r2SCAN+rVV10 predicts that TaCl5 adsorbed on hydroxylated bixbyite Y2O3(111), with 3.1 bridging OH per nm² (coverage 0.52 per nm², intact) (remark: not checked against measurements; at best metastable, as a reacted form is lower in r2SCAN+rVV10; a bond of the surface opens) has an adsorption energy (negative if bound) of -4.16 eV. HISS predicts that nitrogen substituting for oxygen in amorphous indium zinc oxide with In:Zn = 1:5 (at an O site originally bonded to Zn at 2.00 Å, Zn at 2.11 Å, In at 2.15 Å, In at 2.21 Å) (remark: a learned potential made the glass; not checked against measurements, and a related check on crystals missed; one site in one model) has a reaction energy of filling the O vacancy (negative if favourable) (from ½N2, charge 0 when empty and -1 when filled, Fermi level at the conduction band minimum) of 0.66 eV and a reaction energy of filling the O vacancy (negative if favourable) (from ½N2, charge +2 when empty and -1 when filled, Fermi level at the conduction band minimum) of 0.31 eV.